crystal, symmetry, case, method, remark, magnetic moment per atom [μB/atom]
monoclinic strontium manganese fluoride (SrMn2F6), "C2/m, #12", -, r2SCAN, not the ground state, 1.1
(10-10) wurtzite MnSe surface, -, film thickness 3.6 Å, SCAN+rVV10, not the ground state, 2.5
Fe2Co, I4/mmm, "(110) surface, 4.0 Å film", PBEsol, -, 2.4
rhombohedral barium rhenium fluoride (BaReF6), "R-3m, #166", -, r2SCAN+rVV10, -, 0.4
CoPtCu4, P-3m1, "(10-10) surface, 13.5 Å film", PBEsol, -, 0.3
CdCl2-type CoCl2, "R-3m, #166", "sheet, layer number N = 1", LDA, -, 1.0
monoclinic intermetallic Pt6Ni5Al, "C2/m, #12", -, HSE06, -, 0.6
intermetallic VSn2, -, "(0001) film, approximately 7 Å thick, with Ge on the outermost Sn sites", r2SCAN, -, 0.9
(100) tetragonal intermetallic Pt2Ni surface, "I4/mmm, #139", film thickness 6.8 Å, HSE06, -, 0.7
MnGa2O4, C2/m, -, vdW-DF-cx, not the ground state, 0.7
rubidium manganese copper telluride (Rb2MnCu2Te4), -, "(110) film, ≈8-Å-thick layer, indices in the ordered crystal's lattice basis", HSE06, -, 0.3
rhombohedral K4FeOsRu2O12, "R3m, #160", -, PBEsol, doubtful, 0.2
monoclinic iron oxide (Fe5O8), "C2/m, #12", "(110) surface, film thickness 14.3 Å", r2SCAN, -, 1.5
(11-20) trigonal TlMnSbI6 surface, "P312, #149", film thickness 7.5 Å, r2SCAN, -, 0.6
EuCoRuSi2, I-4m2, -, optB86b-vdW+U, -, 1.4
cubic manganese copper nitride (MnCu3N), "Pm-3m, #221", -, HSE06, -, 1.1
intermetallic Pt4AgCu5, -, "(101) film, approximately 8 Å in thickness, {501}-oriented in the parent tetragonal frame, ruthenium in place of the outermost copper", HSE06, -, 0.1
(10-10) hexagonal intermetallic Mg2FeGa3 surface, "P63/mmc, #194", film thickness 9.0 Å, HSE06, -, 0.4
monoclinic vanadium iridium telluride (V2IrTe6), "C2/m, #12", "(110) surface, film thickness 7.7 Å", r2SCAN, -, 0.3
hexagonal intermetallic Ti2Cu3Al, "P63/mmc, #194", -, PBEsol, -, 0.4
(100) tetragonal intermetallic VCo3Ni4 surface, "I4/mmm, #139", film thickness 8.6 Å, PBEsol, doubtful, 0.6
SmVO4, I41/a, -, r2SCAN, -, 0.8
PbMnBr4, P2/m, "sheet, 3 layers", r2SCAN+D3(BJ), -, 0.8
tetragonal tantalum titanium oxide (TaTi2O6), "P42/mnm, #136", "(001) surface, film thickness 13.4 Å", HSE06, -, 0.1
(10-11) rhombohedral intermetallic Co2PtNi2 surface, "R-3m, #166", film thickness 4.4 Å, LDA, -, 1.1
weberite-type Na2NiCrF7, -, -, r2SCAN, -, 0.5
(110) tetragonal intermetallic RhCo surface, "I41/amd, #141", film thickness 6.4 Å, r2SCAN, -, 1.6
Co2CuAg3Al4, Amm2, -, PBEsol, -, 0.3
(100) tetragonal UPS surface, "P4/nmm, #129", film thickness 14.8 Å, LDA, -, 0.6
(101) tetragonal intermetallic GdAg2 surface, "I4/mmm, #139", film thickness 13.7 Å, r2SCAN, -, 2.5
(11-20) rhombohedral Np2NSb surface, "R-3m, #166", film thickness 6.7 Å, LDA, -, 1.9
EuCdPb, P63mc, -, PBEsol, -, 2.3